| formula | space group | case | method | remark | ΔE_b for hole capture, q = +1 (classical, from potential energy curves along the configuration coordinate) [eV] | Marcus activation energy for hole capture by the defect in charge state +1 [eV] |
|---|---|---|---|---|---|---|
| β-Si3N4 | P6_3/m | Re on the Si site, total magnetization (μB): 1 for q = +2, 2 for q = +1 | HISS | such barriers missed their lab check, and real ones can be far lower | 0.01 | 0.01 |